Calculated properties

With MACE-MPA-0 (machine-learned potential), we obtain for HfZr₂VN₄ [P4mm, no. 99] (+2% equibiaxial strain in (001)) an average volume per atom of 11.8 Å^3/atom.